Calculated properties

triclinic In₆GaSb₇ in P1, neutral In monovacancy (V_In) (site 2 of 6), 28-atom cell
functional: HSE06
theoretical widest gap in the density of states around EF: 0.216 eV
theoretical occupied-unoccupied gap: 0.000 eV

cubic MgRhSb in F-43m
functional: AM05
density of electronic states g(E) within roughly 0.4 eV on either side of the Fermi level: 0.591 states/eV per atom

orthorhombic CdSnAsP in I2₁2₁2₁
functional: MS-PBEl
theoretical energy band gap: 0.0 eV

IrNi2Sb6 in P-31m, (10-10) surface, 11.5 Å film
functional: HSE06
density of electronic states g(E) within roughly 0.2 eV on either side of the Fermi level: 0.415 states/eV per atom

(100)-oriented orthorhombic KH₂MnPO₅ surface in Pmn2₁, 8.5 Å film
functional: PBEsol
remark: not the ground state
theoretical energy band gap: 1.8 eV

Ca8Y in I4/mmm
functional: PBEsol
remark: without LO-TO splitting
highest Γ-point phonon frequency: 155 cm-1

cubic ScTaCr₄ in F-43m, Hf-on-Sc substitution (Hf_Sc), 1 in 4
functional: r2SCAN+SOC
substitutional energy: -0.7 eV

monoclinic GaAl₂P₃ in Cc
functional: PBEsol
remark: doubtful
electron effective mass: 0.33 m₀